Within DFT-HSE06, OH substituting for N in freestanding monolayer h-BN (remark: a lower bound, as the guest's own compounds aren't counted; not checked against measurements) is found to have a charge-neutral formation energy, B-rich limit, with O2 and H2 molecules as the O and H references of -3.21 eV and a charge-neutral formation energy, N-rich limit, with O2 and H2 molecules as the O and H references of -0.54 eV.
Within DFT-HSE06, substitutional Se on the Sn site in a freestanding puckered SnSe monolayer (remark: the same atoms are lower as another defect; not checked against measurements) is found to have a neutral formation energy referenced to solid Se and α-Sn of 1.52 eV, a zero-charge formation energy in Sn-rich growth conditions of 2.31 eV and a zero-charge formation energy in Se-rich growth conditions of 0.73 eV.